PET-MAD-S 1.6 (machine-learned potential) gives InHBr (Immm) a volume of 28.4 Å³/atom.
DFT (LDA) gives Mg3 Si4 Y2 Zn1 (Fmmm) a volume of 18.6 Å³/atom.